{"compound": "BaCaAsF", "system": "(101) slab, approximately 8 Å thick, indexed in the ordered unit cell, with Pb on the outermost Ca sites", "method": "LDA", "VBM depth below vacuum [eV]": 4.00}
{"compound": "tetragonal Zn2OS", "space_group": "I-42d, #122", "system": "(110) surface, film 3.5 angstroms in thickness", "method": "r2SCAN+rVV10", "VBM depth below vacuum [eV]": 6.43}
{"compound": "tetragonal KGaPo2", "space_group": "I4/mcm, #140", "system": "(101) surface, film 8.2 angstroms in thickness", "method": "PBEsol", "VBM depth below vacuum [eV]": 4.39}
{"compound": "trigonal AlPSiS", "space_group": "P3m1, #156", "system": "ultrathin sheet, 3 layers thick", "method": "LDA", "remark": "doubtful", "VBM depth below vacuum [eV]": 6.32}
{"compound": "monoclinic Cu2ZnSiO4", "space_group": "C2/m, #12", "system": "(010) surface, film 4.2 angstroms in thickness", "method": "HSE06", "VBM depth below vacuum [eV]": 5.56}
{"compound": "trigonal Sr2CN2F2", "space_group": "P-3m1, #164", "system": "(11-20) surface, film 10.0 angstroms in thickness", "method": "r2SCAN+SOC", "VBM depth below vacuum [eV]": 4.06}
{"compound": "tetragonal ReCr2O6", "space_group": "P4_2/mnm, #136", "system": "(101) surface, film 8.0 angstroms in thickness", "method": "HISS", "VBM depth below vacuum [eV]": 6.13}
{"compound": "monoclinic CdAs2", "space_group": "P2_1/c, #14", "system": "(001) surface, film 12.3 angstroms in thickness", "method": "TASK", "VBM depth below vacuum [eV]": 5.02}
{"compound": "ZnSe", "space_group": "R3m", "system": "(11-20) surface, 8.0 Å film", "method": "rMS-RPBEl", "VBM depth below vacuum [eV]": 5.76, "measured": "ZnSe (F-43m): ionisation energy 6.7 eV (approximate value)"}
{"compound": "tetragonal Zr2N2O", "space_group": "I4/mmm, #139", "system": "(100) surface, film 6.0 angstroms in thickness", "method": "PBEsol", "VBM depth below vacuum [eV]": 4.63}
{"compound": "rhombohedral ordered Cd0.8Zn0.2S0.2Se0.8", "space_group": "R3m, #160", "system": "(11-20) surface, film 8.4 angstroms in thickness", "method": "LDA", "VBM depth below vacuum [eV]": 5.85}
{"compound": "InGeS3", "space_group": "C2/m", "system": "sheet, 2 layers", "method": "r2SCAN+D3(BJ)-ATM", "VBM depth below vacuum [eV]": 5.86}
{"compound": "Cs2AuBr7", "space_group": "I4/mmm", "system": "(100) surface, 11.9 Å film", "method": "PBEsol", "VBM depth below vacuum [eV]": 6.15}
{"compound": "orthorhombic InAl2As3", "space_group": "Pmn2_1, #31", "system": "(100) surface, film 12.3 angstroms in thickness", "method": "HISS", "VBM depth below vacuum [eV]": 5.92}
{"compound": "Rb2YScS4", "system": "(11-20) film, about 8 Å thick, with Na for the outermost Rb", "method": "HSE12", "VBM depth below vacuum [eV]": 5.21}
{"compound": "orthorhombic ordered Mg0.5Hg0.5S", "space_group": "Pmc2_1, #26", "system": "(110) surface, film 10.6 angstroms in thickness", "method": "r2SCAN+rVV10", "VBM depth below vacuum [eV]": 6.29}
{"compound": "Pb3Sn2Se2Te3", "space_group": "C2/m", "system": "(100) surface, 19.1 Å film", "method": "SCAN+rVV10", "VBM depth below vacuum [eV]": 4.39}
{"compound": "orthorhombic Cs2PdH2", "space_group": "Pnnm, #58", "system": "(001) surface, film 13.6 angstroms in thickness", "method": "PBEsol", "VBM depth below vacuum [eV]": 3.07}
{"compound": "monoclinic AgBO2", "space_group": "C2/c, #15", "system": "(001) surface, film 5.7 angstroms in thickness", "method": "HSE12", "VBM depth below vacuum [eV]": 7.77}
{"compound": "orthorhombic La3ScO6", "space_group": "Amm2, #38", "system": "(010) surface, film 18.7 angstroms in thickness", "method": "r2SCAN+D3(BJ)", "VBM depth below vacuum [eV]": 4.90}
{"compound": "SrPdTe", "space_group": "P-6m2", "system": "(11-20) surface, 6.9 Å film", "method": "r2SCAN+SOC", "VBM depth below vacuum [eV]": 3.99}
{"compound": "monoclinic MgCdHgTe3", "space_group": "Cm, #8", "system": "(010) surface, film 9.2 angstroms in thickness", "method": "r2SCAN+rVV10", "VBM depth below vacuum [eV]": 5.61}
{"compound": "Bi5Sb7", "system": "(010) slab, ~13 Å thick ({11-20} of the parent hexagonal lattice)", "method": "BEEF-vdW", "VBM depth below vacuum [eV]": 4.51}
{"compound": "In2Al3P5", "space_group": "R3m", "system": "(11-20) surface, 6.0 Å film", "method": "r²SCAN", "VBM depth below vacuum [eV]": 5.73}